| Compound | Space group | System | Method | Strain energy per atom [meV atom⁻¹] | Average in-plane stress (tensile positive) [GPa] |
|---|---|---|---|---|---|
| RhGa | P213 | -2% biaxial strain in the (001) plane | PET-MAD-S 1.6 (machine-learned potential) | 8.625 | -5.061 |